- substrate-free ZrO2 film 5 cation layers thick, cut parallel to the (111) plane of the cubic Fm-3m crystal, in-plane lattice relaxed, with areas as cut, bare, held to its symmetry: r²SCAN+rVV10 (remark: not checked against measurements; keeps its phase only while its symmetry is held) mean effective coordination number CN_eff for cation plane 1 from the top surface and its counterpart from the bottom surface 7.0, mean effective coordination number CN_eff for cation plane 2 from the top surface and its counterpart from the bottom surface 8.0, mean effective coordination number CN_eff for cation plane 3 from the top surface and its counterpart from the bottom surface 7.9
- indium gallium zinc oxide InGaZnO4 [P2/m, no. 10], substitutional chromium on the gallium site, Ga and Zn ordered in rows, charge 0, spin 3/2, about Cs symmetry, nucleus: Cr with 5 O at 1.90 to 2.04 Å, part of the defect and with the most spin: DFT-HSE06 atomic spin population (Voronoi partitioning) 2.818 electrons, l = 0 projected spin population in the atom's PAW sphere 0.023 electrons, spin-up minus spin-down p occupation in the atom's PAW sphere 0.029 electrons, d-orbital spin population in the atom's PAW sphere 2.768 electrons